Computed values

crystal & space group & theory & result \\
\hline
Ti2Ir3Al & P4/mmm & DFT-PBEsol & computed band gap 0.00 eV \\
tetragonal In$_{2}$GaAlAs$_{4}$ & I-4 & DFT-PBEsol & volume 25.3 Å³/atom \\